DFT results

When Ar migration by the interstitial mechanism in Ti (P63/mmc) (at the highest saddle for diffusion in three dimensions, Ar next to 6 Ti, host Ti displaced off the lattice sites) is calculated with DFT (r2SCAN), the Bader charge on Ar is -0.50 e and the Bader atomic volume of argon is 16.5 Å³.